1. PbSnSeS [Cm, no. 8]: HSE06 theoretical least direct gap 1.28 eV
2. CuBe3AlO5 [R3m], (01-18) surface: PBEsol surface energy 1.6 J/m²
3. GaAs [Pnnm]: r2SCAN shear modulus 43 GPa, Young's modulus 106 GPa; vs measured: GaAs (F-43m): Young's modulus = 117 GPa; GaAs (zincblende, F-43m): shear modulus = 48.8 GPa (isotropic polycrystal average)
4. Ba₄MgZnTe₂O₁₂ [R-3m, no. 166]: r2SCAN+rVV10 magnetic moment 0.0 μB per atom
5. CsLa(CO₃)₂ [C2/c, no. 15]: HSE06 theoretical band gap 6.1 eV
6. Zn4Ga6O12S [I-43m]: HSE06 theoretical band gap 4.0 eV
7. Ho₂Mn₂O₇ pyrochlore: r2SCAN+U shear modulus 124 GPa, Young's modulus 312 GPa
8. ordered In₀.₇₅Ga₀.₂₅N (10-10) surface [P6₃mc, no. 186]: r2SCAN+rVV10 ionization energy 5.4 eV